Simulation summary

CaCd3F8 in Pm-3m
functional: r²SCAN
mean net atomic charge of Ca from Bader analysis: 1.69 e
mean net atomic charge of Cd from Bader analysis: 1.53 e
mean net atomic charge of F from Bader analysis: -0.79 e

Y2MgRh3 in P-3m1
functional: r²SCAN
Y 4d PDOS per atom integrated over occupied states: 2.1
DOS-weighted average of E − E_F over occupied Y 4d states: -2.54 eV
Rh 4d PDOS per atom integrated over occupied states: 8.5
DOS-weighted average of E − E_F over occupied Rh 4d states: -2.21 eV

NbVPd2 in P4/mmm
functional: r²SCAN
DOS(E_F): 1.03 per eV per atom

SrMg2H6 in P4/mmm
functional: HSE
calculated minimum direct energy gap: 3.78 eV
calculated E_g (with SOC): 3.76 eV

AcSiS3 in P21/c
functional: r2SCAN+rVV10
Ac 6d PDOS per atom integrated over occupied states: 1.7
Ac 5f PDOS per atom integrated over occupied states: 0.4
actinium 5f band centre (filled states only, valence band top at zero): -2.35 eV
Si 3p PDOS per atom integrated over occupied states: 2.4
S 3p PDOS per atom integrated over occupied states: 4.6
sulfur 3p band centre (filled states only, valence band top at zero): -2.44 eV

BaSrCuGe2Si in Fmmm
functional: r²SCAN
Ba 5p PDOS per atom integrated over occupied states: 6.0
DOS-weighted average of E − E_F over occupied Ba 5p states: -13.47 eV
Cu 3d PDOS per atom integrated over occupied states: 9.8
DOS-weighted average of E − E_F over occupied Cu 3d states: -3.17 eV
Ge 4s PDOS per atom integrated over occupied states: 1.5
DOS-weighted average of E − E_F over occupied Ge 4s states: -8.50 eV

EuTc(PO4)2 in C2/m
functional: r²SCAN
Fermi-level DOS projected onto Eu 5d orbitals (per eV per Eu atom): 0.007
Fermi-level DOS projected onto Eu 4f orbitals (per eV per Eu atom): 2.49
Fermi-level DOS projected onto Tc 4d orbitals (per eV per Tc atom): 0.76
Fermi-level DOS projected onto P 3p orbitals (per eV per P atom): 0.007
Fermi-level DOS projected onto O 2p orbitals (per eV per O atom): 0.013

In5SnBi2 in Pbam
functional: r2SCAN+rVV10
In 5s PDOS per atom integrated over occupied states: 1.4
DOS-weighted average of E − E_F over occupied In 5s states: -4.44 eV
In 5p PDOS per atom integrated over occupied states: 1.6
Sn 5s PDOS per atom integrated over occupied states: 1.7
DOS-weighted average of E − E_F over occupied Sn 5s states: -6.52 eV
Sn 5p PDOS per atom integrated over occupied states: 2.2

Pt8Zn2Sb in C2/m
functional: r²SCAN
magnitude of C_Q(Sb): 179 MHz
highest pure quadrupole resonance frequency of antimony: 52.0 MHz

antiperovskite Mn3CuN in Pm-3m
functional: r²SCAN
Bader volume averaged over Mn sites: 11.6 Å3
Bader volume averaged over Cu sites: 16.7 Å3
Bader volume averaged over N sites: 9.6 Å3

Hg2CdGeF6 in C2/m
functional: r2SCAN+rVV10
cell volume per atom: 16.6 Å³/atom

Na5AgP2 in P63/mmc
functional: r²SCAN
conduction-band density-of-states effective mass: 1.0 mₑ
effective density of states at the conduction band edge at 300 K: 2.6e+19 cm⁻³
energy distance from the lowest conduction band to the next: 0.27 eV
hole effective mass: 1.9 mₑ
density of states effective mass of holes: 3.3 mₑ
effective valence band density of states (300 K): 1.5e+20 cm⁻³

K2InPuCl6 in P21/c
functional: r2SCAN+U
J_s: 0.18 T

CaAg2 in Fd-3m
functional: r²SCAN
CIE 1976 lightness: 92
redness (a*): -2
CIELAB b*: 13
C* (CIELAB color): 13

CuNi4S8 in F-43m
functional: HSE
size of the largest magnetic moment inside any nickel atomic sphere: 0.61 Bohr magnetons
size of the largest magnetic moment inside any sulfur atomic sphere: 0.16 Bohr magnetons

Sr6ON2F3 in C2/m
functional: r²SCAN
remark: metallic, and in good metals electrons carry most of the heat
bulk-to-shear modulus ratio: 3.09
P-wave velocity V_P: 4.26 km s⁻¹
shear wave velocity: 2.03 km s⁻¹
mean sound speed: 2.28 km s⁻¹
Debye temperature θ_D: 253 K
minimum lattice contribution to the thermal conductivity: 0.64 W/(m K)